Simulation summary

HISS gives a Ga dangling bond back-bonded to three N atoms near the interface of SiO₂ on the polar faces of Al₀.₂₅Ga₀.₇₅N (0.6 Å into the Al0.25Ga0.75N from interface 1, the metal face, (0001), of Al0.25Ga0.75N against SiO2, total charge 0, reaction: among the atoms of Ga• + NH3, a step that breaks N-H and forms Ga-H) (remark: one path at one site in one model; not checked against measurements) an energy change of the reaction (products minus reactants) of 1.37 eV.

r2SCAN+rVV10 predicts that Si dangling bond (Ge, O, Si back bonds) near the interface in HfO₂/SiO₂/Si₀.₇₅Ge₀.₂₅(001) strained to match Si (0.6 Å into the Si0.75Ge0.25 from interface 1, the upper (001) face of Si0.75Ge0.25 against SiO2, total charge 0, reaction: Si-H + H2S → Si-SH + H2) (remark: one path at one site in one model; an end point may not be fully relaxed; the reactants have a lower arrangement; the products have a lower arrangement; not checked against measurements) has an energy change of the reaction (products minus reactants) of 1.25 eV.

r2SCAN+rVV10 gives near-interface V_O, SiO₂ on Si-strained Si₀.₇₅Ge₀.₂₅(001) (5.7 Å into the amorphous SiO2 from interface 1, total charge 0, reaction: Si-Si + HCl → Si-Cl + H-Si) (remark: one path at one site in one model; an end point may not be fully relaxed; may include a change elsewhere in the stack; the reactants have a lower arrangement; not checked against measurements) an energy change of the reaction (products minus reactants) of -1.31 eV.

LC-ωPBE gives Si dangling-bond defect of the Si_2O≡Si type near the interface of HfSiO₄ on Si(001) (0.7 Å into the Si from interface 1, the upper (001) face of Si against HfSiO4, total charge 0, reaction: Si• + H2O → Si-OH + H) (remark: one path at one site in one model; the start was held apart, and is no minimum; the released atom ends up bonded, not free; the path dips below its start; not checked against measurements) an energy change of the reaction (products minus reactants) of -1.23 eV.

HSE06 predicts that a normal Si–N bond at the polar-face nitrided SiO₂/4H-SiC interfaces (0.3 Å into the amorphous SiO2 from interface 1, the Si face, (0001), of 4H-SiC against nitrided SiO2, total charge 0, reaction: among the atoms of Si-N + HCl, a step that breaks Si-C and Cl-H and forms Si-Cl, Si-C and N-H) (remark: one path at one site in one model; the reactants have a lower arrangement; not checked against measurements) has an energy change of the reaction (products minus reactants) of -1.47 eV.

r²SCAN predicts that an ordinary Ga–O bond near the interface between the SiO₂ film and the polar surfaces of GaN (0.0 Å into the GaN from interface 1, the Ga face, (0001), of GaN against SiO2, total charge 0, reaction: among the atoms of Ga-O + HF, a step that breaks Ga-O, Ga-F and O-H and forms Ga-F, Ga-O and O-H) (remark: one path at one site in one model; may include a change elsewhere in the stack; not checked against measurements) has an energy change of the reaction (products minus reactants) of -0.66 eV.

HSE06 predicts that a Ge dangling bond (backed by two Ge and one O) near the interface of Al2O3 on Ge(001) (0.3 Å into the Ge from interface 2, the lower (001) face of Ge against Al2O3, total charge 0, reaction: Ge-H + HF → Ge-F + H2) (remark: one path at one site in one model; the reactants have a lower arrangement; the products have a lower arrangement; not checked against measurements) has an energy change of the reaction (products minus reactants) of 0.74 eV.

RPBE predicts that Si dangling-bond defect of the Si_2O≡Si type near the interface of Al₂O₃ on Si(001) (0.6 Å into the Si from interface 1, the upper (001) face of Si against Al2O3, total charge 0, reaction: among the atoms of Si-H + HCl, a step that breaks Si-H and O-H and forms Si-Cl, Al-O and H-H) (remark: one path at one site in one model; the products have a lower arrangement; not checked against measurements) has an energy change of the reaction (products minus reactants) of 0.29 eV.

RPBE gives V_O near the interface of orthorhombic HfO₂ with its (100) face on amorphous SiO₂ (3.0 Å into the orthorhombic HfO2 from interface 1, total charge 0, reaction: among the atoms of the O vacancy + H2, a step that breaks Hf-H and forms Hf-H and Hf-H) (remark: one path at one site in one model; the start was held apart, and is no minimum; not checked against measurements) an energy change of the reaction (products minus reactants) of -0.44 eV.